First-principles data

| crystal | space group | theory | result |
|---|---|---|---|
| Hf4N4Ta | I4/m | r2SCAN | density 14.04 g/cm3; signed distance to the hull of all other phases (positive above) 74 meV/atom; crystal binding energy relative to isolated atoms 7.47 eV/atom; DOS(E_F) 0.27 per eV per atom |
| cubic antiperovskite AsMg3N | - | r2SCAN+rVV10 | ΔE_f -0.92 eV/atom |